o-HfO$_{2}$ in Pca2$_{1}$, N–Si complex ($\mathrm{N_{O}}$–$\mathrm{Si_{Hf}}$), C1-symmetric defect at the 3-fold O site, q = +1 / RPBE at r2SCAN's lattice / mean separation of the defect's silicon atom from 3 neighbouring oxygen atoms 1.693 Å / d(N–O) at the defect 1.556 Å